Calculated properties

TlAsSe2 in R3m, rhombohedral, with the lattice vectors of TlAsTe2 | MACE-MPA-0 (machine-learned potential) (remark: without LO-TO splitting) | ω_max(Γ): 201 cm^-1
Sr4Rh4PbSi3 in I4mm | r²SCAN (remark: without LO-TO splitting) | ω_max(Γ): 366 cm^-1
Ca3Al2Te6 in R3, rhombohedral, -1% isotropic strain within the (0001) plane | r²SCAN (remark: doubtful: it relaxed to a cell whose proportions differ from the given one's by over 8%; without LO-TO splitting) | ω_max(Γ): 331 cm^-1
HfO2 in Pa-3, cubic | HSE (remark: without LO-TO splitting) | ω_max(Γ): 704 cm^-1; vs observed: HfO2 (monoclinic, P21/c): highest zone-centre phonon 774 cm⁻¹ (highest Raman-active mode, Raman spectroscopy)
ZrInSn in Cmcm, orthorhombic | SevenNet-0 (machine-learned potential) (remark: without LO-TO splitting) | ω_max(Γ): 151 cm^-1
ordered Hf0.5Zr1.5Zn in P4mm, tetragonal | GGA-PBEsol (remark: without LO-TO splitting) | ω_max(Γ): 192 cm^-1
Cu2IrHg in P4/mmm, tetragonal, with the lattice vectors of Cu2IrZn | HSE (remark: without LO-TO splitting) | ω_max(Γ): 259 cm^-1
Ag3VS2Se2 in Cmm2, orthorhombic | r2SCAN+D3(BJ) (remark: without LO-TO splitting) | ω_max(Γ): 398 cm^-1
Al4N3P in Cm, monoclinic, shear strain of +2.25% between the [010] and [100] directions | PET-OMat-S (machine-learned potential) (remark: without LO-TO splitting) | ω_max(Γ): 629 cm^-1
BaNi3Zn2 in P6/mmm, hexagonal | GGA-PBEsol (remark: without LO-TO splitting) | ω_max(Γ): 271 cm^-1
MgRh2NiC in P4/mmm, tetragonal | HISS (remark: without LO-TO splitting) | ω_max(Γ): 465 cm^-1
Tl2BaSn2Te4 in C2/m, +3% uniaxial strain along [010], other dimensions held | GGA-PBEsol (remark: without LO-TO splitting) | ω_max(Γ): 143 cm^-1
Ta5Pt2 in I4/mmm, tetragonal | HSE (remark: without LO-TO splitting) | ω_max(Γ): 179 cm^-1
CsRbTe in P4/nmm, tetragonal, -1.5% isotropic strain within the (001) plane | r²SCAN (remark: without LO-TO splitting) | ω_max(Γ): 84 cm^-1
LiIO3 in P63 | GGA-PBEsol (remark: without LO-TO splitting) | ω_max(Γ): 777 cm^-1; vs observed: highest zone-centre phonon 848 cm⁻¹ (single crystal, E1 polar mode, Raman)
Cu3S2Se in R3m, rhombohedral | r²SCAN (remark: without LO-TO splitting) | ω_max(Γ): 322 cm^-1